AgZnGaS3 [Cm] was studied in rev-vdW-DF2 (remark: doubtful), where its hole effective mass (harmonic mean over directions) equals 1.101 m₀.
monoclinic ordered Si0.1Ge0.9 [Cm, No. 8] was studied in r²SCAN, where its hole effective mass (harmonic mean over directions) equals 0.076 m₀.
Within GGA-PBEsol, monoclinic Li2ZnSiS2Se2 [C2, No. 5] is found to have a hole effective mass (harmonic mean over directions) of 1.102 m₀, a polycrystalline shear modulus in the Voigt-Reuss-Hill approximation of 18.92 GPa, a Young's modulus E in the Hill approximation of 49.89 GPa, a ν_VRH of 0.318 and a polycrystalline longitudinal sound velocity of 4.592 km s⁻¹.
Within optPBE-vdW, triclinic CaMg2Al2Se6 [P1, No. 1] is found to have a hole effective mass (harmonic mean over directions) of 1.515 m₀.